DFT results

Formula  System  Method  Remark  Result
amorphous InGaZnO4 of low density (5.53 g/cm³)  O atom (bonded to 1 In and 3 Zn; 3.70 Å from the defect) at an O vacancy holding one H (charge -1; as H on metal; the missing O was bonded to 2 In and 1 Ga; nearest metals In at 1.9 Å, Ga at 1.9 Å, In at 2.1 Å, Zn at 3.9 Å and Zn at 3.9 Å)  LAK on r2SCAN geometries  such values missed their lab check; a learned potential made the glass; metals trap two of the electrons, and in HSE06 such forms are almost never as stable as charge +1  nuclear quadrupole coupling constant C_Q of ¹⁷O 2.03 MHz
methylated amorphous SiO₂ as a model for SiOCH, with 2.8 Si–CH₃ nm⁻² and 1.4 OH nm⁻²  reaction O-H* + Ru(C6H6)(chd) → O-Ru(chd)(C6H6·H)* (Ru(C6H6)(chd) = (benzene)(1,3-cyclohexadiene)ruthenium), 1.45 nm² supercell  ωB97M-V//r2SCAN+rVV10  r2SCAN+rVV10 missed its lab check on barriers; a higher saddle may lie on the way; a lower path may exist; one patch of a glass that a learned potential made; the slab may have a lower form  activation barrier from the adsorbed state 2.01 eV; transition-state energy relative to the separated reactants 1.10 eV
gaseous ZrCl3(OCH2CF3)  name: trichloro(2,2,2-trifluoroethoxo)zirconium  ωB97M-V//ωB97X-D3(BJ)  not checked against measurements  ionisation energy (vertical) 11.68 eV; adiabatic ionisation potential (AIP) for forming the rearranged cation 10.57 eV; vertical first electron affinity 0.56 eV; adiabatic electron affinity 1.37 eV; VDE of the anion 2.35 eV
amorphous In-Ga-Zn oxide (In:Ga:Zn = 1:1:4)  metal atom (of those within 4 Å) whose 1s level changes most at an O vacancy (charge +2)  HSE06 ΔSCF on r2SCAN geometries  not checked against measurements; a learned potential made the glass; without the cell's charged background, about 0.2 eV higher per unit of positive charge; some sites include a lasting rearrangement of the glass  ΔE_B(Zn 2p) relative to the Zn average in the defect-free film (mean of the 7 sites coordinated to 3 O) 0.94 eV; ΔE_B(Zn 2p) relative to the Zn average in the defect-free film (mean of the 4 sites coordinated to 4 O) 0.41 eV
model native oxide of W: a-WO₃, 4.1 OH nm⁻²  reaction butanal → C4H7O* + H* (as an enolate), 10 Pa gas pressure, 1.46 nm² cell  transition-state theory on HSE06-D3(BJ)//r2SCAN+rVV10  r2SCAN+rVV10 missed its lab check on sticking probabilities; a lower path may exist; one patch of a glass that a learned potential made; the product can fall back, so it assumes a further step that takes 1 s; with estimated vibrations  log10 of the net rate per site in s⁻¹ at 150 °C, ignoring competing reactions -13.9; log10 of the net rate per site in s⁻¹ at 250 °C, ignoring competing reactions -14.1; log10 of the net rate per site in s⁻¹ at 350 °C, ignoring competing reactions -14.2; log10 of the net rate per site in s⁻¹ at 450 °C, ignoring competing reactions -14.2
polar orthorhombic (Pca21) Hf0.25Zr0.75O2  stress-free, one quasi-random Zr24Hf8O64 cell  r2SCAN+rVV10  -  mean Born dynamical charge of Hf 5.27 e; mean Born dynamical charge of Zr 5.36 e; mean Born dynamical charge of O -2.67 e
bare Cu(100)  ordered monolayer of the phosphonic acid C10H6F17O3P (R-PO(OH)2 → RPO3H* + ½ H2, R = 1H,1H,2H,2H-perfluorodecyl), 3.16 molecules per nm², 1 per cell  BEEF-vdW on rev-vdW-DF2 geometries  not checked against measurements  energy change per molecule on reaction of the gas with the uncoated surface (negative if energy is released) -1.92 eV; work function of the bare surface 4.73 eV
Co at the Σ5 (001) twist grain boundary in fcc Rh  substituting for Rh, 1.38 solute atoms per nm²  LDA + Landauer transport  the same calculation in r2SCAN missed its lab check on pure metals' clean boundaries; what a magnetic solute adds depends strongly on the functional; may not be converged  impurity-induced excess boundary resistance (resistance × area) 0.018 fΩ m²; area-specific resistance 0.438 fΩ m²; average probability of electron reflection 50.9 %; specific Landauer conductance (per unit area) 1.163 ×10¹⁵ S/m²